Relaxed structures from a DFT study of Al on Si's site next to O on N's site in Si3N4 (P63/m)

They can include metastable forms and reference structures, such as a clean host or a free molecule. Learned potentials proposed many of the starting structures, and made any amorphous part.

A periodic cell (AlN95OSi71, charge -2), relaxed in HSE06:
168
Lattice="0 -13.173 0 11.4082 -6.5865 0 -3.8027 6.5865 11.6245" pbc="T T T"
Si 5.396 -14.694 0.713
Si 10.022 -14.316 0.744
N 5.194 -12.961 0.748
N 1.392 -11.155 0.738
N 8.968 -11.223 0.736
Si 7.382 -10.519 0.732
Si -0.204 -10.427 0.716
N 4.818 -8.78 0.727
N 7.576 -8.804 0.742
N 0.03 -8.726 0.74
Si 9.175 -8.16 0.749
Si 1.615 -8.081 0.723
Si 6.214 -7.747 0.719
N 9.172 -6.456 0.721
N 1.44 -6.36 0.721
N 5.146 -4.649 0.733
Si 3.589 -3.905 0.728
N 1.005 -2.174 0.728
Si 2.414 -1.152 0.724
N 8.679 -15.339 0.815
N 3.789 -2.194 0.752
Si 9.022 -5.452 2.089
N 10.406 -17.564 2.165
Si 7.837 -15.851 2.181
N 6.229 -15.154 2.185
N 2.382 -13.372 2.181
N 10.026 -13.359 2.203
Si 5.176 -12.023 2.197
Si 2.206 -11.644 2.179
Si 9.818 -11.648 2.189
N 3.801 -10.977 2.2
N 6.584 -11.009 2.195
Si 4.015 -9.266 2.18
N 10.01 -8.648 2.202
N 2.441 -8.541 2.182
N 6.197 -6.798 2.173
Si 1.386 -5.43 2.179
Si 6.028 -5.066 2.163
N 0.007 -4.398 2.182
N 2.777 -4.401 2.187
N 7.622 -4.407 2.152
Si 0.209 -2.685 2.18
Si 5.4 -14.697 3.631
Si 10.024 -14.327 3.638
N 1.378 -11.196 3.638
N 8.976 -11.207 3.644
Si -0.213 -10.497 3.62
Si 7.392 -10.5 3.644
N 0.001 -8.779 3.636
N 4.825 -8.765 3.628
N 7.605 -8.784 3.641
Si 1.592 -8.108 3.631
Si 9.199 -8.107 3.628
Si 6.228 -7.742 3.626
N 1.417 -6.382 3.632
N 9.035 -6.38 3.601
N 5.182 -4.618 3.624
Si 3.597 -3.91 3.629
N 1.018 -2.172 3.631
N 3.802 -2.193 3.64
Si 2.423 -1.152 3.63
N 8.622 -15.346 3.659
N 5.209 -12.97 3.654
Si 5.187 -12.027 5.119
Si 2.214 -11.65 5.089
N 3.806 -10.981 5.096
N 6.587 -11 5.098
Si 4.016 -9.264 5.081
N 2.428 -8.561 5.082
N -1.407 -6.791 5.096
N 6.2 -6.792 5.076
Si 1.382 -5.434 5.083
Si 8.992 -5.435 5.055
Si -1.593 -5.067 5.092
Si 6.017 -5.067 5.076
N 0.002 -4.391 5.081
N 2.786 -4.413 5.082
N 7.608 -4.393 5.081
Si 0.211 -2.674 5.082
Si 7.814 -2.674 5.095
N -1.373 -1.969 5.086
N 6.227 -1.974 5.09
N 2.391 -0.204 5.086
N -1.014 2.175 5.078
N 8.621 -15.346 6.548
N 1.38 -11.203 6.542
N 8.982 -11.196 6.54
Si -0.207 -10.498 6.532
N -0.001 -8.781 6.531
N 4.821 -8.759 6.516
N 7.608 -8.779 6.534
Si 1.597 -8.115 6.544
Si 9.197 -8.102 6.535
Si -1.382 -7.74 6.547
Si 6.223 -7.74 6.534
N 1.408 -6.386 6.532
N 9.022 -6.378 6.521
N 5.174 -4.622 6.527
Si 3.593 -3.912 6.535
N 1.023 -2.178 6.533
N 3.8 -2.196 6.532
Si 5.396 -1.522 6.546
Si 2.425 -1.154 6.54
N 5.23 -12.968 6.574
Si 7.391 -10.497 6.555
N 3.819 -10.993 8.02
N 6.602 -10.977 8.009
Si 4.035 -9.265 7.994
N 2.427 -8.569 7.99
N -1.42 -6.786 7.997
N 6.223 -6.772 7.969
Si 1.374 -5.436 7.987
Si -1.596 -5.058 7.998
Si 6.016 -5.061 7.983
N -0.001 -4.391 7.973
N 2.781 -4.422 7.982
N 7.612 -4.398 7.988
Si 0.212 -2.678 7.985
Si 7.814 -2.686 7.996
N 6.206 -2.063 7.973
N -1.36 -1.951 7.983
N 2.393 -0.211 7.992
Si -2.417 1.157 7.977
Si 2.225 1.522 8.003
N -1.025 2.185 7.976
Si 5.219 -12.038 8.086
N -0.014 -8.781 9.42
N 4.877 -8.752 9.36
N 7.636 -8.726 9.43
Si 6.22 -7.729 9.429
N 1.391 -6.376 9.433
N -2.411 -4.568 9.438
N 5.166 -4.636 9.437
Si 3.58 -3.932 9.445
N 1.015 -2.194 9.437
N 3.773 -2.217 9.431
Si 5.372 -1.573 9.426
Si -2.188 -1.494 9.442
Si 2.411 -1.16 9.448
N -2.363 0.227 9.438
N 1.343 1.938 9.434
Si -0.214 2.68 9.435
N -2.798 4.412 9.449
Si 7.402 -10.427 9.458
Si 1.593 -8.109 9.462
Si -1.389 -7.739 9.452
N 5.369 0.131 9.454
Si 6.519 -12.694 10.899
O 3.63 -11.01 10.897
N 6.591 -10.877 10.899
Al 4.059 -9.337 10.899
N 2.382 -8.514 10.9
N -1.355 -6.79 10.9
N 6.201 -6.785 10.898
Si 1.359 -5.448 10.903
Si -1.62 -5.072 10.9
Si 6.012 -5.065 10.898
N -0.013 -4.396 10.899
N 2.774 -4.432 10.9
N 7.606 -4.389 10.898
Si 0.21 -2.687 10.895
Si 7.79 -2.661 10.9
N 6.138 -2.129 10.9
N -1.353 -1.944 10.895
N 2.343 -0.229 10.896
Si -2.416 1.173 10.892
Si 2.192 1.502 10.896
N -1.023 2.197 10.894

A periodic cell (AlN95OSi71, charge -1, net moment 1 μB), relaxed in HSE06:
168
Lattice="0 -13.173 0 11.4082 -6.5865 0 -3.8027 6.5865 11.6245" pbc="T T T"
Si 5.393 -14.693 0.712
Si 10.02 -14.322 0.742
N 5.187 -12.961 0.742
N 1.381 -11.183 0.734
N 8.977 -11.208 0.73
Si 7.382 -10.523 0.73
Si -0.193 -10.435 0.737
N 4.82 -8.777 0.728
N 7.582 -8.805 0.736
N 0.029 -8.739 0.731
Si 1.614 -8.083 0.724
Si 6.214 -7.747 0.721
N 1.433 -6.364 0.722
N 9.134 -6.449 0.742
N 5.151 -4.645 0.731
Si 3.589 -3.906 0.729
N 1 -2.163 0.728
N 3.787 -2.193 0.747
Si 2.416 -1.152 0.728
N 8.685 -15.355 0.809
Si 9.177 -8.178 0.76
Si 9.006 -5.432 2.135
N 10.405 -17.574 2.172
Si 7.833 -15.843 2.181
N 6.229 -15.15 2.18
N 2.383 -13.374 2.183
N 10.023 -13.361 2.197
Si 5.174 -12.023 2.191
Si 2.208 -11.649 2.184
Si 9.821 -11.648 2.186
N 3.798 -10.976 2.194
N 6.584 -11.01 2.19
Si 4.014 -9.264 2.18
N 10.018 -8.629 2.205
N 2.437 -8.545 2.18
N 6.207 -6.797 2.173
Si 1.387 -5.431 2.18
Si 6.021 -5.067 2.167
N 0.008 -4.395 2.179
N 2.777 -4.401 2.185
N 7.615 -4.401 2.157
Si 0.215 -2.685 2.186
Si 5.399 -14.697 3.627
Si 10.024 -14.326 3.635
N 5.206 -12.97 3.647
N 1.376 -11.198 3.639
N 8.978 -11.204 3.639
Si -0.211 -10.496 3.631
Si 7.393 -10.502 3.639
N 0 -8.78 3.632
N 4.824 -8.763 3.627
N 7.605 -8.785 3.638
Si 1.591 -8.107 3.631
Si 9.197 -8.11 3.638
Si 6.227 -7.742 3.627
N 1.415 -6.382 3.631
N 9.029 -6.381 3.612
N 5.18 -4.62 3.625
Si 3.596 -3.91 3.63
N 1.019 -2.171 3.635
N 3.803 -2.195 3.639
Si 2.425 -1.153 3.634
N 8.622 -15.347 3.655
Si 5.184 -12.024 5.105
Si 2.213 -11.651 5.091
N 3.805 -10.979 5.093
N 6.587 -11.002 5.092
Si 4.014 -9.262 5.079
N 2.427 -8.56 5.081
N -1.407 -6.79 5.092
N 6.202 -6.792 5.077
Si 1.382 -5.434 5.083
Si 8.989 -5.434 5.069
Si -1.591 -5.067 5.088
Si 6.016 -5.068 5.078
N 0.002 -4.39 5.081
N 2.785 -4.413 5.083
N 7.607 -4.392 5.083
Si 0.212 -2.674 5.086
Si 7.815 -2.674 5.092
N -1.373 -1.97 5.091
N 6.229 -1.973 5.085
N 2.394 -0.204 5.088
N -1.016 2.174 5.082
N 8.623 -15.345 6.545
N 1.377 -11.206 6.543
N 8.982 -11.197 6.538
Si -0.209 -10.497 6.536
Si 7.394 -10.497 6.543
N 0 -8.782 6.531
N 4.82 -8.759 6.516
N 7.606 -8.781 6.537
Si 1.596 -8.113 6.543
Si 9.196 -8.104 6.54
Si -1.379 -7.741 6.542
Si 6.222 -7.74 6.534
N 1.405 -6.385 6.533
N 9.021 -6.38 6.528
N 5.176 -4.62 6.53
Si 3.592 -3.915 6.535
N 1.023 -2.176 6.536
N 3.801 -2.198 6.536
Si 5.394 -1.524 6.535
Si 2.425 -1.154 6.541
N 5.224 -12.968 6.563
Si 5.203 -12.019 8.039
N 3.812 -10.987 8.015
N 6.602 -10.987 8.002
Si 4.031 -9.257 7.991
N 2.426 -8.564 7.99
N -1.419 -6.788 7.993
N 6.221 -6.775 7.973
Si 1.372 -5.436 7.986
Si -1.595 -5.063 7.992
Si 6.018 -5.062 7.983
N -0.003 -4.389 7.977
N 2.781 -4.423 7.984
N 7.612 -4.395 7.991
Si 0.212 -2.677 7.986
Si 7.819 -2.685 7.991
N -1.364 -1.957 7.989
N 6.214 -2.043 7.97
N 2.403 -0.21 7.995
Si -2.417 1.156 7.982
Si 2.218 1.521 8.002
N -1.025 2.185 7.982
Si 7.412 -10.435 9.436
N -0.016 -8.779 9.424
N 4.882 -8.768 9.362
N 7.635 -8.739 9.438
Si -1.387 -7.738 9.447
Si 6.218 -7.736 9.427
N 1.385 -6.375 9.433
N -2.422 -4.596 9.441
N 5.174 -4.622 9.44
Si 3.58 -3.936 9.443
N 1.018 -2.191 9.439
N 3.779 -2.218 9.437
Si 5.374 -1.591 9.414
Si -2.188 -1.496 9.445
Si 2.411 -1.16 9.448
N 5.33 0.138 9.432
N -2.37 0.223 9.442
N 1.348 1.942 9.438
Si -0.214 2.681 9.439
N -2.804 4.424 9.448
Si 1.59 -8.107 9.459
Si 6.166 -12.58 10.899
O 3.651 -11.019 10.897
N 6.609 -10.91 10.899
Al 4.042 -9.326 10.898
N 2.376 -8.516 10.898
N -1.405 -6.787 10.9
N 6.197 -6.792 10.897
Si 1.366 -5.448 10.9
Si -1.601 -5.062 10.9
Si 6.01 -5.076 10.897
N -0.006 -4.392 10.898
N 2.778 -4.433 10.899
N 7.601 -4.391 10.898
Si 0.214 -2.681 10.896
Si 7.808 -2.677 10.9
N -1.356 -1.951 10.896
N 6.185 -2.036 10.9
N 2.359 -0.227 10.897
Si -2.417 1.169 10.895
Si 2.197 1.504 10.897
N -1.028 2.199 10.896

A periodic cell (AlN95OSi71), relaxed in HSE06:
168
Lattice="0 -13.173 0 11.4082 -6.5865 0 -3.8027 6.5865 11.6245" pbc="T T T"
Si 5.388 -14.696 0.719
Si 10.038 -14.329 0.747
N 5.2 -12.967 0.731
N 1.36 -11.207 0.722
N 8.985 -11.206 0.728
Si -0.221 -10.485 0.732
Si 7.395 -10.513 0.726
N 0.018 -8.779 0.722
N 4.823 -8.769 0.724
N 7.604 -8.793 0.726
Si 1.602 -8.104 0.723
Si 9.194 -8.122 0.731
Si 6.225 -7.756 0.733
N 1.415 -6.38 0.725
N 9.004 -6.387 0.73
N 5.193 -4.617 0.721
Si 3.592 -3.906 0.727
N 1.013 -2.172 0.727
N 3.79 -2.198 0.744
Si 2.418 -1.154 0.729
N 8.687 -15.359 0.817
N 10.396 -17.596 2.184
Si 7.828 -15.83 2.197
N 6.227 -15.146 2.183
N 2.387 -13.376 2.181
N 10.029 -13.364 2.195
Si 5.177 -12.021 2.179
Si 2.203 -11.652 2.177
Si 9.825 -11.649 2.184
N 3.796 -10.978 2.178
N 6.585 -11.003 2.18
Si 4.012 -9.264 2.176
N 2.432 -8.554 2.178
N 10.033 -8.554 2.182
N 6.199 -6.793 2.175
Si 1.382 -5.433 2.179
Si 8.988 -5.427 2.188
Si 6.022 -5.067 2.184
N 0.007 -4.384 2.179
N 2.793 -4.42 2.178
N 7.609 -4.387 2.156
Si 0.213 -2.671 2.181
Si 5.395 -14.694 3.632
Si 10.027 -14.324 3.639
N 5.206 -12.968 3.634
N 1.375 -11.2 3.634
N 8.983 -11.198 3.634
Si -0.211 -10.498 3.636
Si 7.395 -10.501 3.631
N -0.002 -8.783 3.63
N 4.822 -8.762 3.623
N 7.604 -8.783 3.63
Si 1.589 -8.106 3.629
Si 9.195 -8.107 3.636
Si 6.224 -7.742 3.631
N 1.412 -6.381 3.631
N 9.01 -6.381 3.634
N 5.181 -4.615 3.63
Si 3.593 -3.911 3.632
N 1.019 -2.172 3.633
N 3.801 -2.196 3.638
Si 2.423 -1.153 3.633
N 8.622 -15.342 3.661
Si 5.182 -12.018 5.084
Si 2.212 -11.651 5.084
N 3.803 -10.975 5.088
N 6.588 -11.002 5.084
Si 4.01 -9.257 5.073
N 2.424 -8.558 5.08
N -1.406 -6.788 5.093
N 6.2 -6.789 5.078
Si 1.381 -5.433 5.084
Si 8.986 -5.431 5.089
Si -1.589 -5.064 5.088
Si 6.016 -5.065 5.085
N 0.002 -4.389 5.084
N 2.786 -4.413 5.084
N 7.607 -4.388 5.085
Si 0.211 -2.674 5.084
Si 7.815 -2.67 5.099
N -1.374 -1.969 5.086
N 6.227 -1.969 5.091
N 2.393 -0.203 5.086
N -1.017 2.172 5.089
N 8.624 -15.344 6.549
N 5.206 -12.967 6.539
N 1.378 -11.202 6.54
N 8.981 -11.199 6.539
Si -0.209 -10.497 6.54
Si 7.396 -10.499 6.535
N -0.002 -8.782 6.535
N 4.82 -8.756 6.511
N 7.605 -8.783 6.536
Si 1.592 -8.108 6.538
Si 9.196 -8.107 6.539
Si -1.38 -7.738 6.543
Si 6.225 -7.738 6.532
N 1.406 -6.382 6.536
N 9.016 -6.381 6.539
N 5.18 -4.612 6.537
Si 3.591 -3.914 6.538
N 1.02 -2.176 6.537
N 3.8 -2.196 6.543
Si 5.39 -1.52 6.539
Si 2.421 -1.155 6.536
Si 5.185 -12.013 7.985
N 3.806 -10.973 8.016
N 6.593 -11.009 7.987
Si 4.025 -9.243 7.975
N 2.424 -8.56 7.988
N -1.415 -6.789 7.995
N 6.227 -6.778 7.976
Si 1.375 -5.435 7.99
Si -1.599 -5.065 7.995
Si 6.022 -5.063 7.988
N -0.006 -4.391 7.991
N 2.782 -4.415 7.99
N 7.612 -4.384 7.993
Si 0.21 -2.678 7.987
Si 7.818 -2.67 7.998
N -1.37 -1.967 7.989
N 6.229 -1.968 7.993
N 2.395 -0.207 7.992
Si -2.421 1.154 7.992
Si 2.219 1.52 7.986
N -1.009 2.166 7.994
Si 7.385 -10.485 9.439
N -0.013 -8.784 9.428
N 4.884 -8.773 9.355
N 7.624 -8.779 9.446
Si -1.384 -7.74 9.446
Si 6.235 -7.743 9.424
N 1.398 -6.381 9.439
N 5.182 -4.62 9.443
Si 3.592 -3.926 9.444
N 1.02 -2.182 9.441
N 3.801 -2.206 9.446
Si -2.2 -1.518 9.445
Si 5.39 -1.536 9.443
Si 2.422 -1.17 9.435
N -2.387 0.207 9.445
N 5.2 0.2 9.442
N 1.39 1.969 9.449
Si -0.211 2.68 9.444
Si 1.586 -8.11 9.451
N -2.442 -4.62 9.45
N -2.79 4.415 9.451
O 3.789 -11.093 10.898
N 6.545 -10.982 10.898
Al 4.051 -9.217 10.898
N 2.362 -8.568 10.898
N -1.411 -6.793 10.9
N 6.197 -6.804 10.898
Si 1.375 -5.442 10.897
Si -1.597 -5.068 10.898
Si 6.016 -5.082 10.898
N -0.004 -4.394 10.897
N 2.783 -4.421 10.897
N 7.606 -4.393 10.898
Si 0.214 -2.682 10.895
Si 7.815 -2.678 10.901
N -1.361 -1.964 10.896
N 6.228 -1.968 10.9
N 2.395 -0.222 10.896
Si 5.218 1.101 10.899
Si -2.42 1.154 10.898
Si 2.164 1.475 10.897
N -1.009 2.169 10.898

A periodic cell (AlN95OSi71), relaxed in HSE06:
168
Lattice="0 -13.173 0 11.4082 -6.5865 0 -3.8027 6.5865 11.6245" pbc="T T T"
Si 5.395 -14.699 0.719
Si 10.044 -14.332 0.746
N 5.207 -12.97 0.73
N 1.366 -11.211 0.721
N 8.991 -11.209 0.727
Si -0.215 -10.488 0.732
Si 7.401 -10.516 0.725
N 0.024 -8.783 0.721
N 4.829 -8.772 0.723
N 7.61 -8.796 0.725
Si 1.608 -8.108 0.722
Si 9.2 -8.126 0.73
Si 6.231 -7.76 0.732
N 1.422 -6.383 0.724
N 9.01 -6.39 0.73
N 5.199 -4.62 0.72
Si 3.598 -3.91 0.727
N 1.019 -2.175 0.726
N 3.796 -2.201 0.744
Si 2.425 -1.157 0.729
N 8.693 -15.363 0.816
N 10.402 -17.599 2.184
Si 7.835 -15.833 2.196
N 6.233 -15.15 2.182
N 2.393 -13.379 2.18
N 10.035 -13.367 2.194
Si 5.183 -12.024 2.179
Si 2.209 -11.655 2.176
Si 9.831 -11.652 2.183
N 3.802 -10.981 2.178
N 6.591 -11.006 2.179
Si 4.018 -9.268 2.175
N 2.438 -8.557 2.177
N 10.039 -8.557 2.181
N 6.205 -6.796 2.174
Si 1.388 -5.436 2.178
Si 8.994 -5.43 2.187
Si 6.028 -5.07 2.183
N 0.013 -4.387 2.179
N 2.8 -4.423 2.177
N 7.615 -4.39 2.155
Si 0.22 -2.674 2.18
Si 5.401 -14.697 3.631
Si 10.033 -14.327 3.639
N 5.212 -12.971 3.633
N 1.381 -11.204 3.633
N 8.989 -11.201 3.633
Si -0.205 -10.501 3.636
Si 7.401 -10.504 3.63
N 0.004 -8.786 3.63
N 4.828 -8.766 3.622
N 7.61 -8.786 3.629
Si 1.595 -8.11 3.628
Si 9.201 -8.111 3.635
Si 6.23 -7.745 3.63
N 1.418 -6.384 3.63
N 9.016 -6.384 3.633
N 5.187 -4.618 3.629
Si 3.599 -3.914 3.632
N 1.025 -2.175 3.632
N 3.807 -2.199 3.637
Si 2.43 -1.156 3.632
N 8.628 -15.345 3.66
Si 5.188 -12.021 5.083
Si 2.218 -11.654 5.083
N 3.809 -10.979 5.087
N 6.594 -11.005 5.083
Si 4.017 -9.26 5.072
N 2.43 -8.561 5.079
N -1.4 -6.791 5.092
N 6.206 -6.792 5.077
Si 1.387 -5.436 5.083
Si 8.992 -5.434 5.088
Si -1.583 -5.067 5.087
Si 6.022 -5.068 5.084
N 0.008 -4.392 5.083
N 2.792 -4.416 5.083
N 7.613 -4.391 5.084
Si 0.218 -2.677 5.083
Si 7.821 -2.673 5.099
N -1.368 -1.972 5.085
N 6.233 -1.973 5.09
N 2.399 -0.206 5.085
N -1.011 2.169 5.088
N 8.63 -15.347 6.549
N 5.212 -12.97 6.538
N 1.384 -11.205 6.539
N 8.987 -11.202 6.538
Si -0.203 -10.5 6.539
Si 7.402 -10.502 6.534
N 0.004 -8.785 6.534
N 4.826 -8.759 6.51
N 7.611 -8.786 6.535
Si 1.598 -8.111 6.538
Si 9.202 -8.11 6.539
Si -1.374 -7.742 6.542
Si 6.231 -7.741 6.531
N 1.412 -6.385 6.535
N 9.023 -6.384 6.538
N 5.186 -4.615 6.536
Si 3.597 -3.917 6.538
N 1.026 -2.179 6.536
N 3.806 -2.199 6.542
Si 5.396 -1.524 6.538
Si 2.427 -1.158 6.535
Si 5.191 -12.016 7.984
N 3.812 -10.977 8.016
N 6.599 -11.012 7.986
Si 4.032 -9.247 7.974
N 2.43 -8.563 7.987
N -1.409 -6.792 7.994
N 6.233 -6.781 7.975
Si 1.381 -5.438 7.989
Si -1.593 -5.069 7.995
Si 6.028 -5.066 7.987
N 0 -4.395 7.99
N 2.788 -4.419 7.989
N 7.618 -4.387 7.992
Si 0.216 -2.682 7.986
Si 7.824 -2.674 7.997
N -1.363 -1.97 7.989
N 6.235 -1.971 7.992
N 2.401 -0.21 7.992
Si -2.415 1.151 7.991
Si 2.225 1.517 7.985
N -1.003 2.163 7.993
Si 7.391 -10.488 9.438
N -0.007 -8.787 9.428
N 4.89 -8.776 9.354
N 7.63 -8.783 9.445
Si -1.378 -7.744 9.445
Si 6.241 -7.746 9.423
N 1.404 -6.384 9.438
N -2.436 -4.624 9.45
N 5.188 -4.623 9.443
Si 3.598 -3.93 9.443
N 1.027 -2.186 9.44
N 3.807 -2.209 9.445
Si -2.194 -1.521 9.444
Si 5.396 -1.539 9.443
Si 2.428 -1.173 9.434
N -2.381 0.204 9.444
N 5.207 0.196 9.442
N 1.396 1.966 9.449
Si -0.205 2.677 9.443
Si 1.592 -8.113 9.45
N -2.784 4.411 9.45
O 3.795 -11.096 10.898
N 6.551 -10.985 10.897
Al 4.057 -9.221 10.897
N 2.368 -8.571 10.897
N -1.405 -6.796 10.899
N 6.203 -6.807 10.897
Si 1.381 -5.445 10.896
Si -1.591 -5.071 10.898
Si 6.022 -5.085 10.897
N 0.002 -4.398 10.896
N 2.789 -4.425 10.897
N 7.612 -4.396 10.898
Si 0.22 -2.686 10.894
Si 7.821 -2.681 10.9
N -1.355 -1.967 10.895
N 6.234 -1.971 10.899
N 2.402 -0.225 10.895
Si 5.224 1.097 10.898
Si -2.414 1.151 10.897
Si 2.17 1.472 10.896
N -1.003 2.166 10.897

A periodic cell (AlN95OSi71, charge -1, net moment 1 μB), relaxed in HSE06:
168
Lattice="0 -13.173 0 11.4082 -6.5865 0 -3.8027 6.5865 11.6245" pbc="T T T"
Si 5.395 -14.693 0.711
Si 10.023 -14.323 0.742
N 5.189 -12.962 0.741
N 1.383 -11.183 0.733
N 8.979 -11.209 0.73
Si 7.385 -10.523 0.729
Si -0.191 -10.436 0.736
N 4.822 -8.778 0.727
N 7.584 -8.806 0.736
N 0.031 -8.739 0.73
Si 1.617 -8.084 0.723
Si 6.216 -7.747 0.72
N 1.436 -6.364 0.722
N 9.136 -6.449 0.741
N 5.153 -4.645 0.73
Si 3.592 -3.906 0.728
N 1.002 -2.163 0.727
N 3.789 -2.193 0.746
Si 2.418 -1.152 0.728
N 8.687 -15.356 0.808
Si 9.18 -8.179 0.759
Si 9.008 -5.433 2.134
N 10.407 -17.575 2.171
Si 7.836 -15.844 2.18
N 6.231 -15.15 2.179
N 2.386 -13.375 2.183
N 10.026 -13.362 2.196
Si 5.176 -12.024 2.191
Si 2.21 -11.649 2.183
Si 9.823 -11.649 2.185
N 3.801 -10.977 2.193
N 6.586 -11.011 2.189
Si 4.016 -9.265 2.179
N 10.021 -8.629 2.204
N 2.439 -8.546 2.179
N 6.209 -6.798 2.172
Si 1.389 -5.431 2.18
Si 6.023 -5.067 2.166
N 0.01 -4.395 2.179
N 2.78 -4.401 2.184
N 7.617 -4.402 2.157
Si 0.218 -2.685 2.185
Si 5.401 -14.697 3.626
Si 10.026 -14.327 3.634
N 5.208 -12.971 3.646
N 1.379 -11.199 3.638
N 8.981 -11.205 3.638
Si -0.209 -10.497 3.63
Si 7.395 -10.503 3.638
N 0.002 -8.781 3.631
N 4.827 -8.764 3.626
N 7.607 -8.786 3.637
Si 1.593 -8.108 3.631
Si 9.199 -8.111 3.637
Si 6.229 -7.743 3.626
N 1.418 -6.382 3.631
N 9.031 -6.382 3.611
N 5.182 -4.621 3.625
Si 3.598 -3.911 3.63
N 1.021 -2.171 3.634
N 3.805 -2.195 3.639
Si 2.428 -1.153 3.633
N 8.625 -15.347 3.654
Si 5.186 -12.025 5.104
Si 2.215 -11.651 5.09
N 3.807 -10.98 5.092
N 6.589 -11.003 5.091
Si 4.017 -9.262 5.078
N 2.429 -8.561 5.08
N -1.405 -6.791 5.091
N 6.204 -6.792 5.076
Si 1.384 -5.435 5.082
Si 8.992 -5.435 5.068
Si -1.589 -5.067 5.087
Si 6.018 -5.069 5.077
N 0.004 -4.391 5.081
N 2.787 -4.413 5.082
N 7.61 -4.393 5.082
Si 0.214 -2.675 5.085
Si 7.818 -2.675 5.091
N -1.371 -1.97 5.09
N 6.231 -1.973 5.085
N 2.397 -0.205 5.088
N -1.014 2.173 5.082
N 8.625 -15.346 6.544
N 1.379 -11.206 6.543
N 8.984 -11.198 6.537
Si -0.206 -10.498 6.535
Si 7.396 -10.498 6.542
N 0.002 -8.782 6.53
N 4.822 -8.76 6.515
N 7.609 -8.781 6.536
Si 1.598 -8.113 6.542
Si 9.199 -8.105 6.539
Si -1.377 -7.741 6.541
Si 6.224 -7.74 6.533
N 1.408 -6.385 6.532
N 9.023 -6.38 6.527
N 5.178 -4.62 6.529
Si 3.595 -3.915 6.534
N 1.025 -2.177 6.536
N 3.803 -2.198 6.535
Si 5.396 -1.525 6.535
Si 2.428 -1.155 6.54
N 5.227 -12.969 6.562
Si 5.205 -12.02 8.038
N 3.814 -10.988 8.014
N 6.604 -10.988 8.001
Si 4.033 -9.258 7.99
N 2.428 -8.565 7.989
N -1.417 -6.788 7.992
N 6.224 -6.776 7.972
Si 1.374 -5.437 7.985
Si -1.592 -5.064 7.991
Si 6.021 -5.063 7.982
N -0.001 -4.39 7.977
N 2.784 -4.424 7.983
N 7.615 -4.396 7.99
Si 0.214 -2.678 7.986
Si 7.822 -2.685 7.99
N -1.362 -1.958 7.988
N 6.217 -2.043 7.97
N 2.405 -0.211 7.995
Si -2.415 1.156 7.981
Si 2.22 1.52 8.001
N -1.023 2.184 7.981
Si 7.415 -10.436 9.435
N -0.014 -8.78 9.423
N 4.884 -8.769 9.361
N 7.637 -8.739 9.438
Si -1.385 -7.739 9.446
Si 6.22 -7.736 9.427
N 1.387 -6.376 9.433
N -2.419 -4.596 9.44
N 5.177 -4.623 9.439
Si 3.582 -3.936 9.442
N 1.02 -2.191 9.438
N 3.781 -2.219 9.436
Si 5.377 -1.592 9.413
Si -2.186 -1.497 9.444
Si 2.413 -1.16 9.447
N 5.333 0.137 9.432
N -2.367 0.223 9.441
N 1.35 1.941 9.437
Si -0.212 2.68 9.438
N -2.801 4.423 9.448
Si 1.592 -8.108 9.458
Si 6.168 -12.581 10.898
O 3.653 -11.019 10.897
N 6.611 -10.91 10.898
Al 4.044 -9.326 10.897
N 2.378 -8.517 10.897
N -1.403 -6.788 10.899
N 6.199 -6.793 10.896
Si 1.369 -5.449 10.899
Si -1.598 -5.062 10.899
Si 6.013 -5.077 10.896
N -0.003 -4.393 10.897
N 2.781 -4.434 10.898
N 7.604 -4.392 10.897
Si 0.216 -2.682 10.895
Si 7.81 -2.677 10.899
N -1.353 -1.952 10.896
N 6.187 -2.037 10.899
N 2.361 -0.227 10.896
Si -2.414 1.168 10.894
Si 2.199 1.504 10.896
N -1.026 2.198 10.895
